At the r2SCAN+rVV10 level, monoclinic K3Ce2ThSe6 [No. 12] shows a largest spin magnetic moment in an atom-centered sphere of 1.15 μ_B.
At the r2SCAN level, tetragonal Sc2RuPt [No. 123] shows an unscreened Drude plasma energy of 4.76 eV, a minimum unscreened plasma energy over polarizations of 4.15 eV, a ħω of the lowest plasmon of 11.93 eV, a negative of the ratio of the real to the imaginary part of the permittivity at 633 nm of 0.32, an opaque-surface solar absorptance α_sol of 41 % and a luminous transmittance of a 10 nm thick film of 37 %.
At the r2SCAN level, orthorhombic ordered Ta0.5Nb0.5Pd3 [No. 25] shows a C44 of 75.5 GPa, a C55 of 66.6 GPa and a C66 of 40.6 GPa.
At the r2SCAN+U shifted to the HSE06 gap level, Na2CePuBr8 [P2/m] shows an absorption threshold for vertical transitions at α = 1 μm⁻¹ of 4.99 eV, a computed onset–gap separation (E_onset − E_gap) of 1.52 eV, an absorption threshold for vertical transitions at α = 10 μm⁻¹ of 5.96 eV, a coefficient of direct absorption for 589 nm light of 0.00 per μm and an ideal solar cell efficiency for a 0.5 μm thick absorber with direct absorption only of 0.0 %.
According to r2SCAN shifted to the HSE06 gap, orthorhombic KCu2VSe4 [No. 40] has a long-wavelength refractive index of 2.64, an optical dielectric constant of 6.96, a refractive index at 589 nm of 3.28, a zero-frequency electronic birefringence Δn(0) of 0.114, a birefringence at 589 nm of 0.086 and an absorption threshold for vertical transitions at α = 1 μm⁻¹ of 1.87 eV.
According to r2SCAN, monoclinic Ca3Ge3Si [No. 12] has a L* of 72, a colour parameter a* of 0.00, a CIELAB b* of -2 and a chroma C* of 2.
According to HSE06, Ca2NiTeO6 [P21/c] has a magnitude of the largest Ni magnetic moment within atomic spheres of 1.73 μ_B.
At the r2SCAN level, orthorhombic Sc3P2 [No. 62] (remark: metallic, and in good metals electrons carry most of the heat) shows a Wiedemann–Franz estimate of κ_e at T = 300 K of 11 W m-1 K-1, a B/G of 1.56, a longitudinal wave speed c_L of 7.32 km/s, a shear wave velocity of 4.30 km/s, a Debye-averaged speed of sound of 4.77 km/s, a T_Debye of 533 K and a κ_L,min of 1.2 W m-1 K-1.
At the r2SCAN+rVV10 level, triclinic C13H10F3N3O2 [No. 2] shows an electron effective mass at 31° from [101] of 0.93 m₀, an electron effective mass at 31° from [11−1] of 3.1 m₀ and an electron effective mass perpendicular to the ac plane of 38 m₀.
According to r2SCAN+U, trigonal InVF6 [No. 163] has a C11 of 58.2 GPa, a C12 of 17.1 GPa, a C13 of 33.5 GPa, a C33 of 101 GPa, a C44 of 52.3 GPa and a C15 of -6.2 GPa.
According to r2SCAN+rVV10, triclinic CsGaCl3 [No. 2] has a mean net atomic charge of Cs from Bader analysis of 0.88 e, a mean net atomic charge of Ga from Bader analysis of 1.14 e and a mean net atomic charge of Cl from Bader analysis of -0.67 e.
At the r2SCAN+U level, rhombohedral K4VF6 [No. 167] shows a ΔE_hull of 6 meV per atom and a mass per unit volume of 2.90 g/cm^3.